Calculated properties

Sr3AlSi3 (space group C2/m, monoclinic) by r²SCAN → stiffness matrix element C11 65.1 GPa, stiffness matrix element C12 26.6 GPa, stiffness matrix element C13 19.6 GPa, stiffness matrix element C22 85.4 GPa, stiffness matrix element C23 21.4 GPa, stiffness matrix element C33 119 GPa
Sr2Pt4Zn3Al (space group P-4m2, tetragonal) by r²SCAN → stiffness matrix element C11 143 GPa, stiffness matrix element C12 58.8 GPa, stiffness matrix element C13 93.8 GPa, stiffness matrix element C33 150 GPa, stiffness matrix element C44 33.6 GPa, stiffness matrix element C66 22.8 GPa
Gd2W4O15 (space group P-1, triclinic) by r²SCAN → stiffness matrix element C44 21.3 GPa, stiffness matrix element C55 17.4 GPa, stiffness matrix element C66 27.2 GPa, stiffness matrix element C14 1.4 GPa, stiffness matrix element C15 9.3 GPa, stiffness matrix element C16 -4.3 GPa
MgAg3Zn4 (space group Immm, orthorhombic) by r²SCAN → stiffness matrix element C11 95.2 GPa, stiffness matrix element C12 86.4 GPa, stiffness matrix element C13 89.8 GPa, stiffness matrix element C22 107 GPa, stiffness matrix element C23 84.1 GPa, stiffness matrix element C33 105 GPa
sodium hexafluoroantimonate (space group Fm-3m, cubic) by r²SCAN → stiffness matrix element C11 65.8 GPa, stiffness matrix element C12 5.3 GPa, stiffness matrix element C44 4.4 GPa
Cu2Mo3Se4 (space group P-1, triclinic) by r²SCAN → stiffness matrix element C44 25.4 GPa, stiffness matrix element C55 22.3 GPa, stiffness matrix element C66 15.9 GPa, stiffness matrix element C14 5.5 GPa, stiffness matrix element C15 7.0 GPa, stiffness matrix element C16 4.3 GPa
Ba2Sr3CaS6 (space group C2/m, monoclinic) by r²SCAN+rVV10 → stiffness matrix element C46 12.0 GPa
W2MoAl (space group Ama2, orthorhombic) by r²SCAN → stiffness matrix element C11 520 GPa, stiffness matrix element C12 128 GPa, stiffness matrix element C13 129 GPa, stiffness matrix element C22 443 GPa, stiffness matrix element C23 193 GPa, stiffness matrix element C33 445 GPa
Gd3InO6 (space group Cmc21) by r²SCAN → stiffness matrix element C44 44.9 GPa, stiffness matrix element C55 46.2 GPa, stiffness matrix element C66 42.6 GPa
VO2 (space group C2/m) by r²SCAN+U → stiffness matrix element C46 -6.7 GPa
LaAgPb (space group P63mc, hexagonal) by r²SCAN → stiffness matrix element C11 117 GPa, stiffness matrix element C12 55.7 GPa, stiffness matrix element C13 37.4 GPa, stiffness matrix element C33 83.3 GPa, stiffness matrix element C44 41.3 GPa
ZrTi2GaC (space group P4/mmm, tetragonal) by r²SCAN → stiffness matrix element C11 326 GPa, stiffness matrix element C12 86.4 GPa, stiffness matrix element C13 56.9 GPa, stiffness matrix element C33 317 GPa, stiffness matrix element C44 58.9 GPa, stiffness matrix element C66 106 GPa
La(SO4)Cl (space group P21/c, monoclinic) by r²SCAN → stiffness matrix element C11 90.5 GPa, stiffness matrix element C12 41.6 GPa, stiffness matrix element C13 36.1 GPa, stiffness matrix element C22 103 GPa, stiffness matrix element C23 37.6 GPa, stiffness matrix element C33 68.5 GPa
ScTi5N4 (space group C2/m, monoclinic) by r²SCAN → stiffness matrix element C46 -11.6 GPa
InPSe3S (space group P1, triclinic) by r²SCAN+rVV10 → stiffness matrix element C45 -0.8 GPa, stiffness matrix element C46 0.1 GPa, stiffness matrix element C56 1.6 GPa
SrCaMgP2 (space group Cmc21, orthorhombic) by r²SCAN+rVV10 → stiffness matrix element C11 121 GPa, stiffness matrix element C12 37.7 GPa, stiffness matrix element C13 28.8 GPa, stiffness matrix element C22 96.8 GPa, stiffness matrix element C23 35.2 GPa, stiffness matrix element C33 56.0 GPa
iodine trichloride (space group P-1, triclinic) by r²SCAN+rVV10 → stiffness matrix element C45 1.8 GPa, stiffness matrix element C46 -0.9 GPa, stiffness matrix element C56 0.3 GPa
Ca6NiSb2 (space group P-62m) by r²SCAN+rVV10 → stiffness matrix element C11 70.4 GPa, stiffness matrix element C12 27.2 GPa, stiffness matrix element C13 22.3 GPa, stiffness matrix element C33 65.0 GPa, stiffness matrix element C44 28.7 GPa
CaV4O6 (space group P21/m, monoclinic) by r²SCAN+U → stiffness matrix element C46 -1.3 GPa
Cr5SiB2 (space group I4/mcm, tetragonal) by r²SCAN → stiffness matrix element C11 395 GPa, stiffness matrix element C12 82.4 GPa, stiffness matrix element C13 48.3 GPa, stiffness matrix element C33 342 GPa, stiffness matrix element C44 165 GPa, stiffness matrix element C66 154 GPa
Fe2P-type Pt2Ge by r²SCAN → stiffness matrix element C11 223 GPa, stiffness matrix element C12 190 GPa, stiffness matrix element C13 173 GPa, stiffness matrix element C33 210 GPa, stiffness matrix element C44 71.6 GPa
Ti4SiC2 (space group Cmcm) by r²SCAN → stiffness matrix element C11 330 GPa, stiffness matrix element C12 133 GPa, stiffness matrix element C13 117 GPa, stiffness matrix element C22 296 GPa, stiffness matrix element C23 131 GPa, stiffness matrix element C33 317 GPa
Cu2GeSiTe4 (space group Fmm2, orthorhombic) by r²SCAN+rVV10 → stiffness matrix element C44 23.3 GPa, stiffness matrix element C66 17.8 GPa
Pd5Au4Al4 (space group I4/m) by r²SCAN → stiffness matrix element C16 -2.6 GPa